First-principles data

Formula & Space group & Functional & Cell volume per atom [Å³ per atom] \\
\hline
Ba1 Co1 La1 O6 Ta1 & No. 8 & r2SCAN+U & 13 \\